Computed values

Ag2Ga2Mg4SSe7 (Pm) by r2SCAN → avg. distance from S to its 4 NNs 2.443 Å, avg. distance from Se to its 4 NNs 2.556 Å
S2Se2Ta3 (Cm) by PBE → avg. distance from S to its 4 NNs 2.541 Å, avg. distance from Se to its 4 NNs 2.640 Å
Cd2MgS2Te (Cc) by r2SCAN → avg. distance from S to its 4 NNs 2.531 Å, avg. distance from Te to its 4 NNs 2.797 Å
Be6STe5 (Cm) by PBEsol → avg. distance from S to its 4 NNs 2.151 Å, avg. distance from Te to its 4 NNs 2.425 Å
Mg3ZnS4 (Cm) by r2SCAN → avg. distance from S to its 4 NNs 2.421 Å
Cd4S2SeTe (Pm) by PBE → avg. distance from S to its 4 NNs 2.613 Å, avg. distance from Se to its 4 NNs 2.684 Å
Cd3S3SeZn (Pmm2) by PBE → avg. distance from S to its 4 NNs 2.533 Å
Cd2HgS2Se3Zn2 (Cm) by PBE → avg. distance from S to its 4 NNs 2.470 Å, avg. distance from Se to its 4 NNs 2.628 Å
CdZn3SeS2Te (Pmm2) by PBE → avg. distance from S to its 4 NNs 2.452 Å